According to MACE-MPA-0 (machine-learned potential), a neutral Br vacancy in RbKBrI (P4/mmm) (32-atom cell, from the pure elements) has a formation energy of 3.34 eV. At the GGA-PBE level, the (112̄0) face of TaBaSbO₆ (P312) (5.4 Å thick layer) (remark: doubtful: it includes the strain energy of another functional's geometry) shows a surface energy of 0.74 J/m2. At the r²SCAN level, a sheet of ordered Zr₀.₅Ti₀.₅Se₂ (P2/m) (3-layer) (remark: doubtful) shows a work function of 5.44 eV. At the rSCAN level, Sn₃Pt₃PdTi₄Si (R3m) shows a calculated band gap of 0.85 eV. According to r2SCAN+rVV10, the (010) face of B₂NAs (C2/m) (6.5 Å thick layer) has an ionization potential of 5.21 eV. According to SevenNet-0 (machine-learned potential), an Ag substitutional on Ni (Ag_Ni) in NiCoSi₄ (P4/mmm) (site fraction 1/4) has a substitution energy of 2.62 eV. According to PET-OMat-S (machine-learned potential), a neutral Nb vacancy defect (Vac_Nb) in NbTaHfC₃ (Imm2) (30-atom simulation cell, with respect to the elemental phases) has a formation energy of 4.80 eV. According to LDA, Sn₃SbAs₂ (Immm) has a volume of 24.4 Å³/atom. According to GGA-PBEsol, the (100) face of AlGa₂P₃ (I4̄m2) (7.7 Å thick layer) has an ionization potential of 5.50 eV. At the GGA-PBEsol level, the (010) surface of TaNb (Cmmm) (13.9 Å film) shows a density of states within about 0.2 eV of the Fermi level of 1.298 states/eV per atom. According to LDA, a sheet of ordered In₀.₅Ga₀.₅Se (P3̄m1) (1-layer) (remark: doubtful) has an electron affinity of 4.82 eV. According to GGA-PBEsol, a neutral Se vacancy defect (Vac_Se) in sulvanite-type copper tantalum selenide (32-atom simulation cell, with respect to the elemental phases) (remark: doubtful: it includes the strain energy of another functional's geometry) has a formation energy of 4.07 eV. According to GGA-PBEsol, a (001) film of MnAlGe (about 12 Å thick) has a lattice constant a of 3.860 Å, a mean distance to the nearest neighbour of 2.556 Å and a height between the outermost atoms of 9.473 Å. According to GGA-PBE, the (112̄0) face of SnPbO₂ (R3m) (3.8 Å thick layer) has a mean distance to the nearest neighbour of 2.165 Å, a distance between the film's outermost nuclei of 2.188 Å and a shortest distance between two atoms of 2.138 Å. According to revTPSS, the (001) surface of rutile HfO2 (P42/mnm) (6.4 Å film) (remark: doubtful: it includes the strain energy of another functional's geometry) has a surface energy of 1.67 J/m2. According to GGA-PBEsol, L12 PtNi₃ (Pm3̄m) has a density of states within about 0.4 eV of the Fermi level of 1.501 states/eV per atom, a spin polarisation near the Fermi level of -51.39 %, a largest spin moment on one atom of 0.679 μB, a Drude plasma energy (mean over directions) of 6.655 eV, a resistivity times mean free path, ρλ (mean over directions) of 4.428 10⁻¹⁶ Ω m² and an energy of mixing from Ni and Pt in the Fm-3m structure of -65.73 meV/atom. At the GGA-PBE level, an Al substitutional on Si (Al_Si) (next to 3 Si and 1 Sn) in Si₃Ge₂Sn (P3m1) (site fraction 1/12) shows a lattice constant a of 4.053 Å, a lattice constant c of 10.14 Å, a mean distance from the doped site to its 4 nearest neighbours of 2.517 Å and a change in volume per atom of 0.618 %. According to GGA-PBEsol, Si2CGe (P3m1) has a formation energy of 0.36 eV/atom. According to GGA-PBEsol, the (112̄0) face of ordered Cd₀.₅Zn₀.₅O (R3m) (8.4 Å thick layer) has an ionization potential of 5.72 eV. According to PET-OMat-S+D3(BJ) (machine-learned potential), a sheet of ordered Cd₀.₅Hg₀.₅Cl₂ (C2/m) (1-layer) has a cleavage energy of 0.19 J/m2. At the r²SCAN level, MoWC (P2₁2₁2) shows a density of states within about 0.4 eV of the Fermi level of 0.498 states/eV per atom. At the GGA-PBEsol level, a Ge substitutional on Ga (Ge_Ga) in ordered Ga₀.₅Al₀.₅As₀.₅Sb₀.₅ (Pmm2) (site fraction 1/8) shows a substitution energy of 0.97 eV. According to GGA-PBEsol, the (100) face of SnCu₂Ag (Pmn2₁) (8.9 Å thick layer) has a density of states within about 0.2 eV of the Fermi level of 0.299 states/eV per atom. According to PET-OMat-S (machine-learned potential), the (110) face of NiFeMn (I4mm) (6.9 Å thick layer) (remark: not the ground state) has a surface energy of 2.31 J/m2.